- amorphous InGaZnO4, In atom (with a share of the trapped electrons; neighbours O at 2.11, 2.17 and 2.25 Å; nearest metal Zn at 2.56 Å; 3.93 Å from the defect) at interstitial H (charge -1; as a hydroxyl; nearest metals Ga at 2.3 Å, In at 2.4 Å, Ga at 2.4 Å, Ga at 2.6 Å and In at 3.0 Å): r2SCAN meta-GGA (remark: such values missed their lab check, which had only other elements; a learned potential made the glass; metals trap two of the electrons, and in HSE06 such forms are almost never as stable as charge +1; includes a lasting rearrangement of the glass) quadrupole coupling C_Q of ¹¹⁵In -406 MHz, field-gradient asymmetry η 0.41